DFT results

Q: What does rev-vdW-DF2 give for the reaction Ru(CH3)(Cp)* → Ru(CH3)* + (Cp)* on Ru(0001) (remark: this method puts whole depositions too far uphill)?
A: The reaction energy (each species adsorbed separately) is -0.43 eV.

Task: estimate the rev-vdW-DF2//r2SCAN+rVV10 result for the reaction MoO2Cl2 → MoO2Cl* + Cl* at a full inhibitor layer of trimethoxy(phenyl)silane (bound by SiPh(OMe)3 → SiC9H13O3* + ½ H2; 1.3 per nm²) on bare molybdenum(110) (simulation cell cross-section 1.54 nm²) (remark: not checked against measurements).
Answer: reaction energy (from the separated reactants to the adsorbed products) -4.66 eV